First-principles data

Crystal  Symmetry  Method  Resistivity times mean free path, ρλ (in the basal plane) [10⁻¹⁶ Ω m²]  Resistivity times mean free path, ρλ (along c) [10⁻¹⁶ Ω m²]
MgTiGa$_2$  #123  r2SCAN  16.04  14.11
Au2AgZn  P4/mmm  r2SCAN  8.295  11.14